r2SCAN+rVV10 gives barium bismuth copper selenide (BaBiCuSe3) (P21/m, No. 11) (remark: without LO-TO splitting) a highest optical phonon frequency at Γ of 185 cm^-1.
r²SCAN predicts that calcium zinc tin fluoride (CaZnSnF6) (P312, No. 149) has a refractive index for light polarized perpendicular to the c axis of 1.639 and a n_c of 1.634.